Rh4MgLa2Sb3 in P-4m2, No. 115 by r2SCAN -> electrons per atom (filled shells, Sb 5s) 1.5, band centre from the Fermi level (filled shells, Sb 5s) -10.32 eV, electrons per atom (filled shells, Sb 5p) 3.4, band centre from the Fermi level (filled shells, Sb 5p) -3.85 eV
Zn2Cu2Ti in Immm, No. 71 by r2SCAN -> electrons per atom (filled shells, Ti 3d) 3.2, band centre from the Fermi level (filled shells, Ti 3d) -1.52 eV, electrons per atom (filled shells, Cu 3d) 9.8, band centre from the Fermi level (filled shells, Cu 3d) -3.09 eV, electrons per atom (filled shells, Zn 3d) 9.9, band centre from the Fermi level (filled shells, Zn 3d) -7.49 eV